Computed values

DFT-PBEsol predicts that PbSnTi2O6 [P4/mmm, #123] has a wavenumber of the lowest-lying optical phonon at the Brillouin zone centre (negative if imaginary) of -176.1 1/cm.
PET-OMAD-S (machine-learned potential) predicts that HgZn3Se4 [P3m1] has a wavenumber of the lowest-lying optical phonon at the Brillouin zone centre (negative if imaginary) of 24.99 1/cm.
DFT (LDA) predicts that Li2RhGa [F-43m, #216] has a wavenumber of the lowest-lying optical phonon at the Brillouin zone centre (negative if imaginary) of 194.2 1/cm.
rSCAN gives cubic SrF2 [Fm-3m] (+2% biaxial strain in the (110) plane) (remark: doubtful) a wavenumber of the lowest-lying optical phonon at the Brillouin zone centre (negative if imaginary) of 201.3 1/cm.